Within PET-OMat-S+D3(BJ) (machine-learned potential), a neutral V_Mn center in MnCdS2 [R3m] (28-atom cell, from the pure elements) is found to have an energy of formation of 2.1 eV.

A neutral V_Sb center in ordered In0.5Al0.5P0.5Sb0.5 [Pmm2] (32-atom cell, from the pure elements) was studied in WC (remark: doubtful: it includes the strain energy of another functional's geometry), where its energy of formation equals 2.3 eV.